DFT results

According to GGA-PBEsol, AlGa2P3 (#5) has a ΔE_f of -0.46 eV atom⁻¹.

At the AM05 level, BaCd2Rb2SSe3 (#8) (remark: doubtful: it includes the strain energy of another functional's geometry) shows a ΔE_f of -1.23 eV atom⁻¹.

According to HSE, FrH5Rb4 (#71) has a ΔE_f of -0.16 eV atom⁻¹.

At the BEEF-vdW level, GaN2NiTi4 (#187) (remark: doubtful: it includes the strain energy of another functional's geometry) shows a ΔE_f of -1.04 eV atom⁻¹.